Simulation summary

Q: What does LDA give for Sc2BiAlO6 (space group P-6m2)?
A: The theoretical bandgap energy is 1.83 eV.